Simulation summary

GaGeN2 (P3m1); the learned potential PET-MAD, at its own relaxed structure and not DFT's; mean atomic volume of the MLFF-optimized structure 13.45 Å³ per atom; MLIP formation energy (MLIP-relaxed structures) -0.266 eV atom⁻¹; formation energy with respect to competing phases, with relaxations and energies from the same ML interatomic potential 125 meV atom⁻¹